First-principles data

Task: estimate the r²SCAN+rVV10 result for a surface Co atom (bonded to 9 Co, and to O of the adsorbate; 0.1 Å above the adsorbate-free surface's top heavy atom; one of 6 alike) beside reacted O2 (split into 2 × O (on Co)) on uncovered (0001) face of cobalt (surface concentration Γ = 1.19 nm⁻²) (remark: other products may be lower).
Answer: Co-Co bond length (min) 2.40 Å, upper end of the Co–Co bond-length range 2.57 Å and substrate–adsorbate bond distance d(Co–O) 1.85 Å

Q: What does PBE0-D3(BJ)//ωB97X-D3(BJ) give for gaseous Rh(acac)(CO) (acac: acetylacetonate)?
A: The spin-splitting energy E(S = 1) − E(S = 0) is 36.0 kJ/mol.

Q: What does ωB97M-V//ωB97X-D3(BJ) give for the gas-phase dissociation SnF4(NCMe)⁻ (in loosely held pieces) → SnF4⁻ + MeCN (NCMe: acetonitrile) (remark: not checked against measurements)?
A: The energy of dissociation at 0 K is 0.57 eV.

Task: estimate the ωB97X-D3(BJ) result for the transition state of the gas-phase ligand exchange Ru(C2H5)Cp(CO)2 + Al(CH3)3 → Ru(CH3)Cp(CO)2 + Al(C2H5)(CH3)2 (elementary reaction 2 of 2 in the spin-singlet route).
Answer: aluminum–carbon distance for the bond that the reaction forms 2.06 Å and bond order (Mayer) of the Al–C bond formed on going from reactants to products 0.67

Q: What does RPBE//rev-vdW-DF2 give for *CCH2CHC → *CCHCHC + *H over Rh(211)?
A: The intrinsic activation energy of the surface step, from the adsorbed reactant is 0.75 eV.

Q: What does RPBE ΔSCF on r²SCAN+rVV10 geometries give for a surface Ru atom (bonded to H, 6 Al and 4 Ru, and to 2 B of the adsorbate; 0.2 Å above the adsorbate-free surface's top heavy atom) beside reacted B2H6 (split into B2H4 (on Ru) and 2 × H (on Ru)) on bare RuAl(110) surface (surface concentration Γ = 1.00 nm⁻²) (remark: its lab check passed, but had no case like this; its calibration, in a metal, may not carry over; other products may be lower)?
A: The EB(Ru 3d5/2) (EF = 0, calibrated to one experimental line) is 279.31 eV.

Task: estimate the RPBE result for the fcc Cu(111) / Lu-terminated C15 Al2Lu(111) junction (written bottom/top, 13:3 surface unit cells matched, mismatch strain up to 1.7%, each crystal twisted by 16° from the previous one (close-packed rows)) (remark: the same calculation in r2SCAN missed its lab check; an idealized interface).
Answer: work of adhesion of Al2Lu on Cu 2.20 J m⁻²

Task: estimate the optB86b-vdW on r²SCAN geometries result for Mn migration by the vacancy mechanism in Ti2N (P42/mnm) (on Ti's site, paired with a vacancy of Ti, rich limits set by the pure elements or spontaneous vacancies, ignoring other compounds) (remark: the same calculation in r2SCAN missed its lab check; diffusion in real samples may be far faster).
Answer: activation energy of diffusion with equilibrium vacancies, Ti-rich 5.83 eV and activation energy of diffusion with equilibrium vacancies, N-rich 3.66 eV

Q: What does scalar-relativistic r²SCAN give for a single gas-phase pair of neutral Sc and Pb atoms (lowest potential curve found, separated-atom asymptote set to zero) (remark: not checked against measurements)?
A: The pair interaction energy at an interatomic distance of 0.7 Å is 762.1 eV, the pair interaction energy at an interatomic distance of 0.8 Å is 461.7 eV and the pair interaction energy at an interatomic distance of 0.9 Å is 292.2 eV.

Task: estimate the r²SCAN+rVV10 result for the reaction [C6H4N3]* + MoO2Cl2 → Cl* + [C6H4N3]MoO2Cl at a full inhibitor layer of benzotriazole (bound by benzotriazole + OH* → C6H4N3* + H2O; 2.1 per nm²) on amorphous SiO2 with 4.1 OH per 100 Å² of surface (1.45 nm² supercell) (remark: not checked against measurements; one patch of a glass that a learned potential made; the slab has a lower form).
Answer: E(adsorbed products) − E(separated reactants) -0.23 eV and overall reaction energy, separated reactants to separated products 0.60 eV

Q: What does rev-vdW-DF2 with HSE06 band edges give for the P interstitial (P_i) in alpha-diantimony tritelluride (chemical potentials referenced to the elemental phases) (remark: an unsure finite-size correction; a lower state may be missing; not checked against measurements)?
A: The formation energy ΔEf with the Fermi level at the center of the bandgap is 1.66 eV and the stable charge state q at midgap EF is -1 e.

Q: What does rev-vdW-DF2 on r²SCAN+rVV10 geometries give for the reaction Si-N + H2O → Si-OH + H-N of one molecule with one Si-N bond in Si28B24N54C8H10 model of amorphous SiBCN with 8 at.% hydrogen (one representative scissile bond (1.74 Å), attacked Si centre bound to 4 N, leaving-group N bound to 1 B and 2 Si at 116° and 121° to the scissile bond) (remark: barely checked against measurements; the glass is a bond-switching model; other bonds change too; this glass's gap and easiest reactions may be those of defects; probably about 0.2 eV too low, to judge by coupled cluster on molecules; the attacked bond doesn't fully break)?
A: The transition-state energy relative to the gas-phase molecule and pristine glass is 1.23 eV and the reaction barrier measured from the molecule's most stable state beside the bond is 1.07 eV.

Task: estimate the LC-ωPBE-D3(BJ)/SMD//B3LYP-D4 result for the Si-N bond-breaking reaction in wet etching of silicon nitride by aqueous F⁻ (cluster model Si(NH2)F2-NH2) (3 additional explicit H₂O, etchant at 1 mol L⁻¹, associative reaction path) (remark: this method missed its lab check).
Answer: G_rel (TS4, Si-F formation, 25 °C, zero at separated reactants) 33.2 kJ/mol, free energy of the adduct INT4 relative to the isolated reactants at 25 °C -8.4 kJ/mol, relative Gibbs energy of TS5 (H transfer, 25 °C, separated reactants = 0) -7.0 kJ/mol, ΔG of the fifth intermediate (adduct) vs. separated reactants at 25 °C -12.3 kJ/mol, Gibbs energy of the sixth transition state relative to the separated reactants (H transfer, 25 °C) -0.8 kJ/mol and Gibbs free energy of intermediate 6 (adduct) relative to the separated reactants at 25 °C -2.1 kJ/mol

Task: estimate the rev-vdW-DF2 result for the reaction Ti(CH3NCH2)* → Ti* + CH3NCH2* on N/Ti-terminated TiN(100) (remark: this method puts whole depositions too far uphill).
Answer: reaction energy for separately adsorbed reactants and products 1.61 eV

Task: estimate the r²SCAN with spin–orbit coupling result for C15 YIr2 (structure optimized with r2SCAN).
Answer: ρ₀λ figure of merit in the constant-mean-free-path approximation 29.4 ×10⁻¹⁶ Ω m²

Task: estimate the r²SCAN + defect scattering theory result for off-center C on the Al site in Al2Lu (Fd-3m, no. 227) (remark: not checked against measurements).
Answer: dilute-limit defect resistivity per at.% 25.1 μΩ cm per at.%

Q: What does ωB97M-V without VV10//ωB97X-D3(BJ) give for gaseous TeO2(OH)2 (name: dihydroxodioxotellurium)?
A: The μ is 2.53 D.

Task: estimate the transition-state theory on ωB97M(2)//PBE0-D3(BJ) result for the gas-phase reaction WCp2H2 + NH3 → WCp2H(NH2) + H2 (remark: not checked against measurements; the barrier from the reactants' complex may be much higher).
Answer: log10(k_obs/s⁻¹) under pseudo-first-order conditions, 100 Pa co-reactant, 200 °C -25.7, log10(k_obs/s⁻¹) under pseudo-first-order conditions, 100 Pa co-reactant, 300 °C -20.6 and log10(k_obs/s⁻¹) under pseudo-first-order conditions, 100 Pa co-reactant, 400 °C -17.1

Task: estimate the HSE06 + one-dimensional multiphonon theory result for a Cr atom occupying a Hf lattice site (Cr_Hf) in monoclinic hafnium(IV) oxide (spin magnetic moments of 1 and 2 μB in charge states +1 and 0, respectively) (remark: the host also self-traps holes; such values missed their lab check badly, and real capture can be far faster).
Answer: direct MPE hole capture cross section at 300 K (initial charge 0) 6.2e-16 cm², direct MPE hole capture cross section at 150 K (initial charge 0) 8e-16 cm², direct MPE hole capture cross section at 450 K (initial charge 0) 5.3e-16 cm², hole capture coefficient Cp at 300 K by direct multiphonon capture, initial charge state 0 4.1e-09 cm³/s and local Arrhenius activation energy of the cross-section for capturing a hole at charge 0, near 300 K -0.01 eV

Task: estimate the optB88-vdW//rev-vdW-DF2 result for the CH2NH2* ⟶ CHNH2* + H* dissociation on the mixed Ru/Si-terminated (110) facet of RuSi (CsCl type) (remark: the same calculation in rev-vdW-DF2 missed its lab check).
Answer: intrinsic activation energy of the surface step, from the adsorbed reactant 0.81 eV

Task: estimate the transition-state theory on optB88-vdW//r²SCAN+rVV10 result for the reaction [C6H5N]H* + SiH(NMe2)3 → [C6H5N]SiH(NMe2)2* + HNMe2 (SiH(NMe2)3 = tris(dimethylamino)silane) at a full inhibitor layer of aniline (bound by aniline → C6H6N* + ½ H2; 1.9 per nm²) on bare Ru(0001) (1.57 nm² cell, gas at 10 Pa) (remark: not checked against measurements; with estimated vibrations).
Answer: common logarithm of the forward reaction rate coefficient (per second, from the adsorbed state) at 250 °C -1.4

Task: estimate the rev-vdW-DF2//r²SCAN+rVV10 result for bis(ethylcyclopentadienyl)ruthenium adsorbed on a full inhibitor layer of butylphosphonic acid (bound by BuPO3H2 + OH* → PC4H10O3* + H2O; 5.6 per nm²), less one molecule per cell, on Cu2O(100) with bridging OH at an areal density of 5.6/nm², standing in for copper's native oxide (1.43 nm² supercell) (remark: not checked against measurements; the reference layer relaxed to a lower form).
Answer: molecular E_ads, negative for exothermic adsorption -0.63 eV

Task: estimate the HSE result for a B–P defect pair (B_Si–P_Si) in β-trisilicon tetranitride (P63/m, no. 176) (minimum-energy configuration at every charge state) (remark: not checked against measurements).
Answer: ΔE^f (q = 0, hydrostatic, ΔV/V0 = -1.5%) -254 meV, ΔE^f (q = 0, hydrostatic, ΔV/V0 = +1.5%) 244 meV, change in defect formation energy at -2% biaxial strain in the (001) plane for charge state 0 -532 meV, change in defect formation energy at +2% biaxial strain in the (001) plane for charge state 0 486 meV, strain-induced shift in formation energy for the lowest-energy defect orientation, uniaxial stress along [100], -1% strain, q = 0 -84 meV and strain-induced shift in formation energy for the lowest-energy defect orientation, uniaxial stress along [100], +1% strain, q = 0 68 meV

Q: What does scalar-relativistic ωB97M-V give for a single gas-phase pair of neutral Ge and Cd atoms (lowest potential curve found, separated-atom asymptote set to zero) (remark: not checked against measurements; the basis may hold a barely bound electron too tightly)?
A: The pair interaction energy at an interatomic distance of 0.35 Å is 6329.8 eV.